First-principles data

Compound & System & Theory & Remark & Result \\
\hline
gaseous Y(OH)2 & name: dihydroxoyttrium & binary-encounter-Bethe (BEB) theory on Hartree-Fock orbitals with an ωB97M-V threshold & not checked against measurements; Hartree-Fock's electronic state may differ from DFT's & total electron impact ionisation cross-section at 50 eV 8.22 Å²; total electron impact ionisation cross-section at 70 eV 8.52 Å²; total electron impact ionisation cross-section at 100 eV 8.28 Å²; total electron impact ionisation cross-section at 200 eV 6.68 Å²; total electron impact ionisation cross-section at 500 eV 4.02 Å²; total electron impact ionisation cross-section at 1000 eV 2.46 Å² \\
OH-terminated a-Al$_2$O$_3$, 7.2 OH/nm² & etch step *Al + *OH + HBr(g) → *Al-Br + H2O(g) (HBr turning OH into H2O), surface unit cell of 1.11 nm² & ωB97M-V//r2SCAN+rVV10 & not checked against measurements; a higher saddle may lie on the way; a lower path may exist; one patch of a glass that a learned potential made; other bonds change too; the saddle covers only a later part of the step; the surface is metastable, as it has a lower form & activation barrier from the start of the path 0.02 eV; transition-state energy vs. reactants at infinite separation -0.61 eV \\
the reaction SiFI* → SiF* + I* on Si-terminated MnP-type RhSi(011) (axes b < a < c) & - & harmonic transition-state theory on optB88-vdW//rev-vdW-DF2 & the same calculation in rev-vdW-DF2 missed its lab check on barriers & log10 k$_f$(200 °C) in s⁻¹ 8.9; log10 k$_f$(300 °C) in s⁻¹ 9.6; log10 k$_f$(400 °C) in s⁻¹ 10.1; log10(k$_{rev}$/s⁻¹) at 300 °C, per site at unit coverages 9.9 \\
dication [Ga(CHN$_4$)(H$_2$O)$_5$]²⁺ in water & octahedral, singlet, ligand bound by 1 ring N; ligand, in any protonation state: tetrazolate & B3LYP-D4/C-PCM with no outer waters & - & d(Ga–N_ring) 1.983 angstrom; shortest Ga–OH2 bond length 2.006 angstrom; Ga–H2O bond length (max) 2.025 angstrom \\